DFT results

At the rev-vdW-DF2 level, stannite ZnAg2GeS4 (remark: without LO-TO splitting) shows a highest zone-center phonon frequency of 351 cm-1.

According to PBEsol, orthorhombic Al5P4As [Imm2] (pressure: 4 GPa) (remark: without LO-TO splitting) has a highest zone-center phonon frequency of 466 cm-1.

At the LAK level, orthorhombic AlGaAsSb [Pmm2] ((001) plane strained biaxially by -1.5%) shows a calculated band gap of 0.59 eV.

At the r2SCAN level, monoclinic SnHfO4 [C2/c] shows a calculated smallest direct gap of 4.012 eV.

At the r2SCAN level, monoclinic ScPS2 [Cm] shows a transverse speed of sound in a polycrystal of 2.386 km/s and an elastic Debye temperature of 273.5 K.

At the PBEsol level, tetragonal SnRh6W [P4/mmm] shows a density of states within about 0.2 eV of the Fermi level of 0.605 states/eV per atom, a shear modulus (Hill average) of 139.7 GPa, a Young's modulus (Hill average) of 356.3 GPa, an elastic constant C11 of 422.7 GPa, an elastic constant C12 of 193.1 GPa and an elastic constant C13 of 189.7 GPa.

At the r2SCAN level, tetragonal AuAg2SbTe4 [I-42m] (remark: without LO-TO splitting) shows a highest zone-center phonon frequency of 165 cm-1.

At the PET-OMAD-S (machine-learned potential) level, orthorhombic In2Cd2Zn3S8 [F222] shows a transverse speed of sound in a polycrystal of 2.210 km/s and an elastic Debye temperature of 260.4 K.